Computed values

| Crystal | Space group | Functional | Total magnetic moment per atom [μB/atom] |
|---|---|---|---|
| Nb3VSe8 | R-3m | r2SCAN+rVV10 | 0.00 |
| CePu₂I₆ | C2/m | r2SCAN+rVV10 | 1.56 |
| Ac₄CoCl₅ | Immm | r2SCAN+rVV10 | 0.00 |
| VPO₄ | Cc | r2SCAN+U | 0.33 |
| BaNi₅ | P6/mmm | r2SCAN | 0.41 |
| MnRhCuSn | F4̄3m | r2SCAN | 1.04 |
| Sr₄RhH₇ | C2/m | r2SCAN | 0.07 |
| V6CoIr5 | C2/m | r2SCAN | 0.17 |
| YScCr₂Si₂C | Cm | r2SCAN | 0.00 |
| HgRuCl6 | C2/m | r2SCAN+rVV10 | 0.00 |
| La₅In₄ | C2/m | r2SCAN | 0.14 |
| Cu₂GaAlO₂(AsO₄)₂ | P2₁ | r2SCAN | 0.00 |